Computed values

We ran r²SCAN on HSE06 geometries on Ge on Al's site in α-Al2O3 [R-3c] (charge 0, spin 1/2, about C3 symmetry, nucleus: Al with 6 O at 1.84 to 1.98 Å, 2.85 Å from the atom with the most spin, mean of 3 alike) (remark: this charge is never the stable one) and found that its ²⁷Al quadrupolar coupling constant is 1.84 MHz and its spin density integrated over the atom's Voronoi cell is -0.001 electrons.